According to r²SCAN, xenotime-type LuAsO4 has a mean Bader effective charge QB of Lu of 2.31 e, a mean Bader effective charge QB of As of 2.85 e and a mean Bader effective charge QB of O of -1.29 e.

At the r2SCAN+U level, MgFe2O4 [#12] shows an effective hole mass 13° away from the [10−1] direction of 2.3 m_e, an effective hole mass 30° away from the [101] direction of 3.1 m_e and a mh* along b of 4.4 m_e.